First-principles data

Crystal; Symmetry; Case; Theory; Formation energy from the elements [eV/atom]; experiment
YAuF6; Pna21; -; r2SCAN meta-GGA; -2.8; -
copper mercury beryllium oxide Cu2HgBeO5; P1; -; r2SCAN+rVV10; -1.1; -
copper palladium telluride Cu2Pd3Te4; P21/c; -; r2SCAN+rVV10; -0.2; -
silver tin arsenide Ag3Sn6As; P3; -; r2SCAN meta-GGA; 0.0; -
magnesium nitride Mg3N2; R-3c; -; r2SCAN meta-GGA; -0.9; Mg3N2 (cubic, Ia-3): formation enthalpy = -461 kJ/mol
gallium molybdenum oxide Ga2MoO5; C2/m; -; r2SCAN meta-GGA; -2.0; -
copper molybdenum oxide CuMoO4; P21; -; r2SCAN+U; -1.5; CuMoO4 (P-1): formation enthalpy = -225 kcal/mol (298 K)
NiTiSiO5; Pnma; -; r2SCAN+U; -2.7; -
rubidium nickel oxide RbNiO2; P-1; -; r2SCAN meta-GGA; -1.3; -
titanium manganese tin hydride Ti5Mn4SnH4; Cmmm; -; r2SCAN meta-GGA; -0.3; -
Ba2ScCrN4; Cmcm; -; r2SCAN meta-GGA; -1.1; -
gold ruthenium oxide Au2RuO6; P21/m; -; r2SCAN meta-GGA; -0.4; -
YZrAsS5; P63mc; -; r2SCAN+rVV10; -1.4; -
Ba3SrCu2Se4; P21; -; r2SCAN meta-GGA; -1.8; -
Cm2CoB3; P6/mmm; -; r2SCAN meta-GGA; -0.2; -
Na2Ni2(SO4)3; C2/c; -; r2SCAN+U; -1.7; -
calcium ruthenium oxide CaRu2O5; P21/c; -; r2SCAN meta-GGA; -1.7; -
yttrium iron germanide YFe2Ge2; I4/mmm; no spin; r2SCAN meta-GGA; -0.3; -
bismuth aluminum oxide Bi2AlO5; P-1; -; r2SCAN+rVV10; -1.9; -
bismuth zirconium tin sulfide Bi2ZrSnS6; P21/m; -; r2SCAN+rVV10; -0.9; -
cesium copper oxide Cs3Cu2O5; Cmcm; -; r2SCAN+U; -1.0; -
manganese gallium selenide Mn5GaSe8; F-43m; -; r2SCAN meta-GGA; -0.8; -
Ni2Pd3 intermetallic; I4/mmm; -; r2SCAN meta-GGA; 0.0; -
CuCd3O4; P-4m2; -; r2SCAN+U; -1.1; -
IrSF; R-3m; -; r2SCAN+rVV10; -1.0; -
Tl4TiO4; P21/m; -; r2SCAN meta-GGA; -1.6; -
Ba3O2(O2); P21/c; -; r2SCAN meta-GGA; -2.5; -
Cu4(SO4)Te; P1; -; r2SCAN+rVV10; -0.7; -
half-Heusler LaAuPb; -; -; r2SCAN meta-GGA; -0.9; -
Zr6Si; P4/nbm; -; r2SCAN meta-GGA; -0.3; -
AgSiTe2; P-1; -; r2SCAN+rVV10; -0.1; -
manganese germanide Mn4Ge; C2/m; -; r2SCAN meta-GGA; 0.0; -